Crystal	Space group	Case	Method	Remark	Result
amorphous In-Ga-Zn oxide (In:Ga:Zn = 2:1:1)	-	O atom (bonded to 3 In and 1 Zn; 3.63 Å from the defect) at an O vacancy (charge 0; the missing O was bonded to 1 In, 1 Ga and 1 Zn; nearest metals Ga at 1.4 Å, In at 1.8 Å, Zn at 2.0 Å, In at 3.6 Å and In at 3.8 Å)	HSE06 on r²SCAN geometries	such values missed their lab check; a learned potential made the glass	quadrupole coupling C_Q of ¹⁷O 3.35 MHz
gas-phase abstraction from WBr5 by SiH3 to form WBr4 and SiH3Br	-	-	collision theory for hard spheres 5 Å across	not checked against measurements; no saddle was found, and the real rate may be far lower	log10 of an upper bound on the rate constant in cm³ molecule⁻¹ s⁻¹ (100 °C, high-pressure limit) -9.4; log10 of an upper bound on the rate constant in cm³ molecule⁻¹ s⁻¹ (200 °C, high-pressure limit) -9.3; log10 of an upper bound on the rate constant in cm³ molecule⁻¹ s⁻¹ (300 °C, high-pressure limit) -9.3; log10 of an upper bound on the rate constant in cm³ molecule⁻¹ s⁻¹ (400 °C, high-pressure limit) -9.3
OH-terminated m-HfO2(-111) (terminal OH: 2.3 nm⁻², bridging OH: 2.3 nm⁻²)	-	surface Hf atom (bonded to 6 O, and to F of the adsorbate; 1.9 Å below the adsorbate-free surface's top heavy atom) beside intact adsorbed CHF3, surface coverage 0.76 nm⁻²	r²SCAN+rVV10	-	shortest bond length Hf-O 2.00 Å; longest bond length Hf-O 2.23 Å; bond length Hf-F (to the adsorbate) 2.45 Å
0.25 ML O(hcp)/Ru(0001) in the (2×2) phase	-	reaction NH3 → NH2* + H* (dissociative adsorption), surface cell area 1.01 nm²	transition-state theory on r²SCAN+rVV10	this method missed its lab check on barriers	log10 of the rate constant of crossing the barrier in s⁻¹ (from the adsorbed state, 100 °C) -5.7; log10 of the rate constant of crossing the barrier in s⁻¹ (from the adsorbed state, 200 °C) -1.6; log10 of the rate constant of crossing the barrier in s⁻¹ (from the adsorbed state, 300 °C) 1.1; log10 of the rate constant of crossing the barrier in s⁻¹ (from the adsorbed state, 400 °C) 3.0
diamond cubic Si	-	boron-carbon pair (B_Si–C_i), q = +1	r2SCAN	such values missed their lab check; one k-point can split like atoms by about 0.3 eV; the frozen core may make Si's shifts 10 to 20% too large	initial-state Si 2p binding-energy shift from the perfect crystal (mean over 3 atoms 2.3 Å from the defect's centre) 1.10 eV; initial-state Si 2p binding-energy shift from the perfect crystal (one atom 2.6 Å from the defect's centre) 0.26 eV; initial-state Si 2p binding-energy shift from the perfect crystal (mean over 6 atoms 3.7 Å from the defect's centre) 0.40 eV; initial-state Si 2p binding-energy shift from the perfect crystal (mean over 3 atoms 3.9 Å from the defect's centre) 0.35 eV; initial-state Si 2p binding-energy shift from the perfect crystal (mean over 3 atoms 4.0 Å from the defect's centre) 0.26 eV
TiN(111), with a full layer of O in the places of the next N, and H on one O in three	-	reaction O-H* + MoOCl4 → O-MoOCl3* + HCl, 0.93 nm² cell	r²SCAN+rVV10	-	H-Cl distance at the transition state (a bond that the reaction forms) 1.30 Å; Mo-O distance at the transition state (a bond that the reaction forms) 2.37 Å; O-H distance at the transition state (a bond that the reaction breaks) 2.03 Å; Mo-Cl distance at the transition state (a bond that the reaction breaks) 3.26 Å; lower bound on the transition state's imaginary frequency 31 cm-1; zero-point correction to the transition-state energy (relative to the separated reactants) -0.11 eV
melt-quenched amorphous InGaZnO4 (quench rate 3 K/ps)	-	O atom (bonded to 3 In and 1 Zn; 3.52 Å from the defect) at interstitial H (charge -1; as a hydroxyl; nearest metals In at 2.3 Å, Ga at 2.5 Å, In at 2.5 Å, Ga at 2.8 Å and Zn at 3.0 Å)	LAK on r²SCAN geometries	such values missed their lab check; a learned potential made the glass; metals trap two of the electrons, and in HSE06 such forms are almost never as stable as charge +1	quadrupole coupling C_Q of ¹⁷O -2.45 MHz
A-type La2O3	-	lanthanum–oxygen divacancy (V_La–V_O), charge -2, spin 1/2, on the O site with 4 La at a mean 2.39 Å, about Cs symmetry, nucleus: O with 6 La at 2.65 to 2.88 Å, 5.11 Å from the atom with the most spin	r²SCAN on HSE06 geometries	in a test radical the isotropic part was over 25% off the all-electron value	isotropic ¹⁷O hyperfine coupling a -3.26 MHz; axial ¹⁷O hyperfine coupling b (A∥ = a + 2b) -1.35 MHz
quartz (SiO2)	P3221, #154	boron-magnesium pair (B_Si–Mg_Si), charge -2, spin 1/2, about C1 symmetry, nucleus: Si with 4 O at 1.59 to 1.62 Å, 3.48 Å from the atom with the most spin	r²SCAN on HSE06 geometries	-	net spin on the atom (in its Voronoi cell) 0.001 electrons
bare Cu(111) versus amorphous Ta2O5 with 4.7 OH per nm²	-	initial uptake of HfCl4 after the inhibitor bis(dimethylamino)dimethylsilane (100 Pa; a layer with a one-molecule gap in each cell wherever it stays), precursor at 10 Pa	transition-state theory on optB88-vdW//r²SCAN+rVV10 (no better than guessing on published processes)	r2SCAN+rVV10 missed its lab check on sticking probabilities; first steps on ideal surfaces, not a film's selectivity; one patch of a glass that a learned potential made; the limits are for a further step that takes 1 s or no time; the slab has a lower form; this approach missed its lab check on selectivity	lower limit of log10 of the uptake rate on Cu(111) over that on Ta2O5 (150 °C) -7.8; lower limit of log10 of the uptake rate on Cu(111) over that on Ta2O5 (250 °C) -8.7; upper limit of log10 of the uptake rate on Cu(111) over that on Ta2O5 (150 °C) 0.2; upper limit of log10 of the uptake rate on Cu(111) over that on Ta2O5 (250 °C) 0.8
single O vacancy near where Al2O3 meets the Ga-terminated (001) face of GaAs	-	2.5 Å into the amorphous Al2O3 from interface 1, the upper cation-terminated (001) face of GaAs against Al2O3, total charge +1, reaction: H in the O vacancy → the vacancy + H on a nearby anion	HISS + transition-state theory with a kT/h prefactor	one path at one site in one model; not checked against measurements	log10 of the zero-point-corrected forward rate per second (at 125 °C) -12.2; log10 of the zero-point-corrected forward rate per second (at 400 °C) -1.7
hydroxylated α-Al2O3(0001) surface (15.3 bridging OH nm⁻²)	-	reaction O-AlCl2* + H2O → O-AlCl(OH)* + HCl (co-reactant's ligand exchange; following O-H* + AlCl3 → O-AlCl2* + HCl; the grafted Al is bonded to one O and two OH of the surface), surface cell area 1.37 nm²	RPBE//r²SCAN+rVV10	not checked against measurements	adsorption energy before reaction (negative if bound) -0.15 eV; reaction energy (from the separated reactants to the separated products) 0.21 eV
Pca2_1 Hf0.5Zr0.5O2 (011) slab in vacuum (4 cation layers)	-	polar axis c, Hf and Zr in alternate planes, 1×2 cell, with 1 × (O²⁻ added on the positive face and O²⁻ taken off on the negative face) per 75 Å² cell, faces named by its polarization as cut	r²SCAN+rVV10	not checked against measurements; the film left that phase as it relaxed, and what it became depends on the search	excess energy per surface area (mean of both faces, relative to the crystal) 1.734 J/m²; energy relative to the bulk monoclinic (P21/c) phase 1052.8 meV per cation; energy change from the bare film (per pair of charges put on the faces, negative if favorable) -2.711 eV; vacuum level at the polarization's positive face minus that at its negative face 0.74 eV
diffusion of the Ni vacancy along the coincidence interface of NiAl(110) with Ta-terminated WC-type TaN(0001)	-	13:20 coincidence cell, rotation angle 16.1°, TaN strained by 1.5% and -0.6%	PBEsol	the same calculation in r2SCAN missed its lab check; an idealized interface; may depend on the cell's width	segregation energy from the same defect in bulk NiAl (negative if bound) -0.44 eV
Si-O bond-breaking reaction between the SiON model cluster Si(NH2)3-OSiH3 and water in aqueous solution	-	associative pathway in pure water, 3 extra explicit H2O	ωB97M-V/SMD//B3LYP-D4	this method missed its lab check; probably overstates the barrier, as another protonated group would leave first	Gibbs energy barrier at 25 °C (largest rise from the reactants or any minimum reached first, even off the path) 74.7 kJ/mol; log10 of the Eyring rate per bond in s⁻¹ (25 °C, in pure water) -0.3
clean (111) surface of iridium	-	F atom (bonded to Ir of the surface) of reacted SF4 (split into F3S (on Ir) and F (on Ir)), surface coverage 0.98 nm⁻²	r²SCAN on r²SCAN+rVV10 geometries	other products may be lower	Bader charge of F (ground state) -0.57 e; Bader charge of F (with the core hole, counting its charge) 0.01 e; adsorbate's gain of Bader electrons with the core hole (which overstates the charge transfer) 0.47
CHCHCHCO* → CHCHCH* + CO* on Rh(211)	-	-	RPBE//rev-vdW-DF2	not checked against measurements	reaction energy (each species adsorbed separately) -0.99 eV
loss of OH from Zr(OH)3 to give Zr(OH)2 in the gas phase	-	-	CCSD(T)//ωB97X-D3(BJ)	not checked against measurements; a ground state's spin is unsure	bond dissociation energy at 0 K 5.79 eV
CrGa4	Im-3m	r2SCAN structure	PBEsol	-	ballistic conductance per area (across the (001) plane) 0.0634 ×10¹⁵ S/m²; ballistic conductance per area (across the (110) plane) 0.0635 ×10¹⁵ S/m²; ballistic conductance per area (across the (111) plane) 0.0654 ×10¹⁵ S/m²
RuAl	Pm-3m, #221	lithium dopant on a ruthenium site, Δμi ≤ 0 and vacancy E_f ≥ 0 as the only bounds on the rich limits, no limits from other compounds	r2SCAN	not checked against measurements	solution energy (Ru-rich, Li from bulk Li) 0.55 eV; solution energy (Al-rich, Li from bulk Li) -0.87 eV
the gas-phase dissociative electron attachment e⁻ + Si3H8 → Si2H5 + SiH3⁻	-	-	B2GP-PLYP-D3(BJ)//ωB97X-D3(BJ)	not checked against measurements	thermochemical threshold energy at 0 K 1.91 eV
isolated neutral N–Sb atom pair	-	lowest electronic state found, unrestricted calculation	scalar-relativistic r²SCAN	-	expectation value of S² (1 Å apart) 2.01; expectation value of S² (1.1 Å apart) 0.00; expectation value of S² (1.2 Å apart) 0.00; expectation value of S² (1.3 Å apart) 0.00; expectation value of S² (1.4 Å apart) 0.00; expectation value of S² (1.5 Å apart) 0.00
AlN(10-10), with one NH2 on each top Al and one H on each top N	-	band of the wag of NH2 bonded to Al and Hf (mixed with the twist of NH2 bonded to Al and Hf; 2 modes per cell) at the reacting site after the step N-H* + Hf(NEtMe)4 → N-Hf(NEtMe)3* + HNEtMe, 0.9 nm² cell	r²SCAN+rVV10	noisy force constants; the product may have lower forms	harmonic wavenumber (intensity-weighted mean) 860 cm-1
OH-terminated amorphous Ta2O5 (4.7 OH nm⁻²)	-	inhibitor layer of butylphosphonic acid (bound by BuPO3H2 + OH* → PC4H10O3* + H2O), 1.27 nm² surface unit cell	r²SCAN+rVV10	this method missed its lab check on layers' densities and losses; one patch of a glass that a learned potential made; sensitive to the site; the slab has a lower form	saturation coverage (until sites run out or further molecules gain over 1.2 eV less than the first) 4.7 molecules per nm²
beta-Ga2O3	C2/m, #12	antimony dopant on a gallium site, 0 charge state, on the gallium site with 6 oxygen neighbors between 1.94 and 2.07 Å	r2SCAN	-	Bader charge of Ga (mean over 2 atoms 3.3 Å from the defect's centre) 1.90 e; Bader charge of Ga (one atom 3.4 Å from the defect's centre) 1.91 e
substitutional S on one Si site 0.6 Å below the Si-terminated C54-TiSi2(111) surface	-	axis convention a < b < c	r²SCAN+rVV10 on rescaled rev-vdW-DF2 geometries	the same calculation in rev-vdW-DF2 missed its lab check on pure metals; the clean surface is partly reconstructed	substitution energy (S taken from gaseous H2S minus H2, Si returned to solid Si) -1.22 eV; segregation energy (from the like site 4.4 Å deep, negative if this site is favored) -1.30 eV
AlH3(N(CH3)3) adsorbed on Al-terminated Al3Ta(110) precovered with 3.6 N(CH3)2 per nm²	-	1.4 nm² cell	RPBE//rev-vdW-DF2	the same calculation in rev-vdW-DF2 missed its lab check on clean surfaces; an adsorbed state may be short-lived	adsorption energy (negative if bound) 0.33 eV
amorphous In-Ga-Zn-O (In:Ga:Zn = 1:2:1)	-	Zn atom (neighbours O at 1.92, 1.92, 2.08 and 2.09 Å; nearest metal In at 3.21 Å; 2.5 Å from the defect) at interstitial H (charge +1; as a hydroxyl; nearest metals Zn at 2.5 Å, Zn at 2.5 Å, Zn at 2.5 Å, Ga at 3.2 Å and Ga at 3.2 Å)	HSE06 ΔSCF on r²SCAN geometries	not checked against measurements; a learned potential made the glass; without the cell's charged background, about 0.2 eV higher per unit of positive charge	core-level Zn 2p binding-energy shift (relative to its element's mean in the defect-free film) 0.32 eV
PbNb3S6	P63/mcm, #193	geometry optimized at the r²SCAN level	r²SCAN + Boltzmann transport with a constant mean free path	this method missed its lab check; so anisotropic that a polycrystal's value can lie far from the mean; numerically unsure, as it hardly conducts in one direction	ordinary weak-field Hall coefficient at 295 K (negative if electron-like) (field along a) 8.54 ×10⁻¹⁰ m³/C; ordinary weak-field Hall coefficient at 295 K (negative if electron-like) (field along c) 16.3 ×10⁻¹⁰ m³/C; ordinary weak-field Hall coefficient at 295 K (negative if electron-like) (averaged over directions) 11.1 ×10⁻¹⁰ m³/C
NiAl	Pm-3m	neutral Ni vacancy, rich limits set by the pure elements or spontaneous vacancies, ignoring other compounds	PBEsol on r²SCAN geometries	not checked against measurements	formation energy (Ni-rich) 1.12 eV; formation energy (Al-rich) 0.00 eV
CH2CH* on Si-terminated t-MoSi2(112)	-	-	r²SCAN+rVV10//rev-vdW-DF2	the same calculation in rev-vdW-DF2 missed its lab check	formation energy (against CH4(g) and H2(g)) 1.93 eV
GaN(10-10) clean surface	-	reaction Ge (adatom) + Ga (top layer) → Ge (top layer) + Ga (adatom) (incorporation of an adatom), surface cell area 1.32 nm²	rev-vdW-DF2//r²SCAN+rVV10	not checked against measurements	incorporation energy (negative if favourable) -0.63 eV